Calculated properties

| Crystal | Symmetry | Case | Method | Result |
|---|---|---|---|---|
| AgBSe2 | I-42d | - | DFT (LDA) | mean atomic volume 18.6 Å3/atom |
| InLuY2Mg2 | P-3m1, No. 164 | -0.75% biaxial strain in the (0001) plane | OFR2 | density of states N(E) averaged over approximately EF ± 0.2 eV 0.774 states/eV per atom; strain energy per atom 0.997 meV/atom; direction-averaged in-plane stress σip (positive for tension) -1.155 GPa |